protonolysis reaction Rh(CH2CHCH2)3 + (CH3)3CNH2 → Rh((CH3)3CNH)(CH2CHCH2)2 + CH3CHCH2 in the gas phase by transition-state theory with Eckart tunneling on PW6B95-D3(BJ)//ωB97X-D3(BJ) (remark: the same calculation in ωB97M-V missed its lab check on rates) → log10 of the rate constant in cm³ molecule⁻¹ s⁻¹ (100 °C, high-pressure limit) -28.2, log10 of the rate constant in cm³ molecule⁻¹ s⁻¹ (200 °C, high-pressure limit) -25.7, log10 of the rate constant in cm³ molecule⁻¹ s⁻¹ (300 °C, high-pressure limit) -24.1, log10 of the rate constant in cm³ molecule⁻¹ s⁻¹ (400 °C, high-pressure limit) -22.9
gas-phase abstraction Ir(acac)(CO)2 + NH2 → Ir(CH3C(O)CHC(CH2)O)(CO)2 + NH3, acac: acetylacetonate by transition-state theory with Eckart tunneling on r2SCAN-D4//ωB97X-D3(BJ) (remark: not checked against measurements) → log10 of the rate constant in cm³ molecule⁻¹ s⁻¹ (100 °C, high-pressure limit) -13.3, log10 of the rate constant in cm³ molecule⁻¹ s⁻¹ (200 °C, high-pressure limit) -13.3, log10 of the rate constant in cm³ molecule⁻¹ s⁻¹ (300 °C, high-pressure limit) -13.2, log10 of the rate constant in cm³ molecule⁻¹ s⁻¹ (400 °C, high-pressure limit) -13.1
gas-phase HCl activation by IrCl(CO)3 through oxidative addition to yield IrHCl2(CO)3 by transition-state theory with Eckart tunneling on r2SCAN-D4//ωB97X-D3(BJ) (remark: the same calculation in ωB97M-V missed its lab check on rates; may be far slower at low pressure) → log10 of the rate constant in cm³ molecule⁻¹ s⁻¹ (100 °C, high-pressure limit) -22.7, log10 of the rate constant in cm³ molecule⁻¹ s⁻¹ (200 °C, high-pressure limit) -20.7, log10 of the rate constant in cm³ molecule⁻¹ s⁻¹ (300 °C, high-pressure limit) -19.4, log10 of the rate constant in cm³ molecule⁻¹ s⁻¹ (400 °C, high-pressure limit) -18.4
gas-phase reaction between WF6 and SiH2 yielding the insertion product W(SiH2F)F5 by transition-state theory with Eckart tunneling on ωB97M-V//ωB97X-D3(BJ) (remark: this method missed its lab check on rates; may be far slower at low pressure) → log10 of the rate constant in cm³ molecule⁻¹ s⁻¹ (100 °C, high-pressure limit) -14.7, log10 of the rate constant in cm³ molecule⁻¹ s⁻¹ (200 °C, high-pressure limit) -14.2, log10 of the rate constant in cm³ molecule⁻¹ s⁻¹ (300 °C, high-pressure limit) -13.8, log10 of the rate constant in cm³ molecule⁻¹ s⁻¹ (400 °C, high-pressure limit) -13.6
gas-phase reaction MoO2Br2 + cyclo[OSiH2OSiH2] → MoO2(OSiH2OSiH2Br)Br, second reactant: a molecular model of a siloxane ring of two Si; surface modeled: silica by transition-state theory with Eckart tunneling on PBE0-D3(BJ)//ωB97X-D3(BJ) (remark: not checked against measurements; overstated, as the saddle lies below the reactants) → log10 of the rate constant in cm³ molecule⁻¹ s⁻¹ (100 °C, high-pressure limit) -14.4, log10 of the rate constant in cm³ molecule⁻¹ s⁻¹ (200 °C, high-pressure limit) -14.5, log10 of the rate constant in cm³ molecule⁻¹ s⁻¹ (300 °C, high-pressure limit) -14.5, log10 of the rate constant in cm³ molecule⁻¹ s⁻¹ (400 °C, high-pressure limit) -14.5
gas-phase reaction MoOF4 + cyclo[NHSiH2NHSiH2] → MoO(NHSiH2NHSiH2F)F3, second reactant: a molecular model of a silazane ring of two Si; surface modeled: silicon nitride by transition-state theory with Eckart tunneling on PBE0-D3(BJ)//ωB97X-D3(BJ) (remark: not checked against measurements; a structure keeps a stray imaginary mode; overstated, as the saddle lies below the reactants) → log10 of the rate constant in cm³ molecule⁻¹ s⁻¹ (100 °C, high-pressure limit) -10.6, log10 of the rate constant in cm³ molecule⁻¹ s⁻¹ (200 °C, high-pressure limit) -11.5, log10 of the rate constant in cm³ molecule⁻¹ s⁻¹ (300 °C, high-pressure limit) -12.1, log10 of the rate constant in cm³ molecule⁻¹ s⁻¹ (400 °C, high-pressure limit) -12.5
gas-phase ligand exchange Ir(EtCp)(chd) + AlH3 → IrH(chd) + AlH2(EtCp), chd: 1,3-cyclohexadiene by transition-state theory with Eckart tunneling on PBE0-D3(BJ)//ωB97X-D3(BJ) (remark: not checked against measurements; in ωB97M-V at 300 °C it's limited by the products' separation, so only an upper bound) → log10 of the rate constant in cm³ molecule⁻¹ s⁻¹ (100 °C, high-pressure limit) -28.5, log10 of the rate constant in cm³ molecule⁻¹ s⁻¹ (200 °C, high-pressure limit) -23.8, log10 of the rate constant in cm³ molecule⁻¹ s⁻¹ (300 °C, high-pressure limit) -20.8, log10 of the rate constant in cm³ molecule⁻¹ s⁻¹ (400 °C, high-pressure limit) -18.6
gas-phase addition reaction of MoO2Cl2 with H2 giving MoH(O)(OH)Cl2 by transition-state theory with Eckart tunneling on CCSD(T)//ωB97X-D3(BJ) (remark: not checked against measurements; may be far slower at low pressure; its basis overbinds saddles with such heavy atoms, so the barrier is probably too low) → log10 of the rate constant in cm³ molecule⁻¹ s⁻¹ (100 °C, high-pressure limit) -36.3, log10 of the rate constant in cm³ molecule⁻¹ s⁻¹ (200 °C, high-pressure limit) -31.4, log10 of the rate constant in cm³ molecule⁻¹ s⁻¹ (300 °C, high-pressure limit) -28.1, log10 of the rate constant in cm³ molecule⁻¹ s⁻¹ (400 °C, high-pressure limit) -25.7
gas-phase abstraction Ir(EtCp)(cod) + OH → Ir(cyclo[C(CHCH3)CHCHCHCH])(cod) + H2O, cod: 1,5-cyclooctadiene by transition-state theory with Eckart tunneling on PW6B95-D3(BJ)//ωB97X-D3(BJ) (remark: not checked against measurements; overstated, as the saddle lies below the reactants) → log10 of the rate constant in cm³ molecule⁻¹ s⁻¹ (100 °C, high-pressure limit) -10.1, log10 of the rate constant in cm³ molecule⁻¹ s⁻¹ (200 °C, high-pressure limit) -10.7, log10 of the rate constant in cm³ molecule⁻¹ s⁻¹ (300 °C, high-pressure limit) -11.1, log10 of the rate constant in cm³ molecule⁻¹ s⁻¹ (400 °C, high-pressure limit) -11.4
ligand-exchange pathway from TaF5 + SiH2Cl2 to TaHF4 + SiHCl2F in the gas phase by transition-state theory with Eckart tunneling on ωB97M-V//ωB97X-D3(BJ) (remark: not checked against measurements) → log10 of the rate constant in cm³ molecule⁻¹ s⁻¹ (100 °C, high-pressure limit) -23.6, log10 of the rate constant in cm³ molecule⁻¹ s⁻¹ (200 °C, high-pressure limit) -21.8, log10 of the rate constant in cm³ molecule⁻¹ s⁻¹ (300 °C, high-pressure limit) -20.6, log10 of the rate constant in cm³ molecule⁻¹ s⁻¹ (400 °C, high-pressure limit) -19.7
gas-phase reaction GeCl4 + HI → GeCl3I + HCl by transition-state theory with Eckart tunneling on r2SCAN-D4//ωB97X-D3(BJ) (remark: the same calculation in ωB97M-V missed its lab check on rates) → log10 of the rate constant in cm³ molecule⁻¹ s⁻¹ (100 °C, high-pressure limit) -29.4, log10 of the rate constant in cm³ molecule⁻¹ s⁻¹ (200 °C, high-pressure limit) -25.9, log10 of the rate constant in cm³ molecule⁻¹ s⁻¹ (300 °C, high-pressure limit) -23.5, log10 of the rate constant in cm³ molecule⁻¹ s⁻¹ (400 °C, high-pressure limit) -21.9
ligand-exchange pathway from MoO2Br2 + Al(CH3)3 to MoO2(CH3)Br + Al(CH3)2Br in the gas phase by transition-state theory with Eckart tunneling on r2SCAN-D4//ωB97X-D3(BJ) (remark: not checked against measurements; overstated, as the saddle lies below the reactants) → log10 of the rate constant in cm³ molecule⁻¹ s⁻¹ (100 °C, high-pressure limit) -10.0, log10 of the rate constant in cm³ molecule⁻¹ s⁻¹ (200 °C, high-pressure limit) -11.0, log10 of the rate constant in cm³ molecule⁻¹ s⁻¹ (300 °C, high-pressure limit) -11.7, log10 of the rate constant in cm³ molecule⁻¹ s⁻¹ (400 °C, high-pressure limit) -12.2